Simulation summary

## ordered GaP0.4As0.4Sb0.2 (C2, monoclinic)
TM results
average electron effective mass: 0.07 m_0

## wurtzite GaP (P63mc), Ta substituting for Ga, 1 in 18
PBEsol results
M_tot per cell: 1.999 μ_B
largest on-site spin moment: 0.949 μ_B